Computed values

MS-PBEl run on Pt2Ag3 (R-3m, rhombohedral), (10-11) slab, film thickness 4.8 Å finished: E_vac − EF = 4.88 eV
r2SCAN run on MgAuZn2 (I-4m2, tetragonal), (1 0 0) slab, film thickness 12.2 Å finished: E_vac − EF = 4.17 eV
HSE06 run on kotulskite (palladium monotelluride), (10-10) slab, film thickness 10.8 Å finished: E_vac − EF = 4.93 eV
LDA run on CoPd, (0001)-cut slab, ~8 Å thick ({111} of the parent cubic lattice), outermost Pd replaced by Pt finished: E_vac − EF = 5.69 eV
PBEsol run on ZrAuIn (P6_3/mmc, hexagonal), (11-20) slab, film thickness 9.6 Å finished: E_vac − EF = 4.33 eV
SCAN+rVV10 run on HfZrS2Te2, sheet finished: E_vac − EF = 5.07 eV
r2SCAN run on tetragonal rutile vanadium dioxide, (1 0 1) slab, film thickness 11.9 Å finished: E_vac − EF = 5.17 eV [measured: VO2 (P21/c): work function 4.81 eV]
WC run on NbAu2Zn3 (P4/mmm, tetragonal), (1 0 1) slab, film thickness 5.5 Å finished: E_vac − EF = 4.31 eV
PBEsol run on Ga2Sn2Bi (I4/mmm, tetragonal), (1 0 0) slab, film thickness 7.7 Å finished: E_vac − EF = 4.06 eV
r2SCAN+D4 run on Mg3Ag2Ga4Al2 (P-3m1, trigonal), (10-10) slab, film thickness 7.6 Å finished: E_vac − EF = 4.33 eV
PBEsol run on RuCuAl3 (I4mm, tetragonal), (1 1 0) slab, film thickness 4.4 Å finished: E_vac − EF = 4.63 eV
r2SCAN+SOC run on LiSnS2 (R-3m, rhombohedral), (11-20) slab, film thickness 9.4 Å finished: E_vac − EF = 4.65 eV
HSEsol run on CoAuSn6 (R-3, rhombohedral), (11-20) slab, film thickness 12.6 Å finished: E_vac − EF = 4.24 eV
PBEsol run on Ni3Sn2Sb (Cmcm, orthorhombic), (1 1 0) slab, film thickness 11.8 Å finished: E_vac − EF = 4.61 eV
rev-vdW-DF2 run on SrRh2As2 (P2_1/c, monoclinic), (1 1 0) slab, film thickness 7.8 Å finished: E_vac − EF = 4.16 eV
r2SCAN+rVV10 run on Hf2Ni3CuAl2 (P3m1), (11-20) surface, 10.2 Å film finished: E_vac − EF = 4.56 eV